First-principles data

MgB2C2 (Pbcn); r²SCAN; theoretical energy gap 1.23 eV
NbBO4 (I4_1/amd), temperature: 300; HSE06; κ_L along c at 300 K (HSE06, phonon BTE) 49.43 W/mK
Al8Mn2C5 (R-3m); r²SCAN; compression modulus 119 GPa
PtCaGe (P2_13); HSE06, intrinsic part, bands filled at 300 K; spin Hall conductivity (HSE06) 307 ħ/e S/cm; unconventional spin Hall conductivity (HSE06, spin polarisation along the spin flow) 108 ħ/e S/cm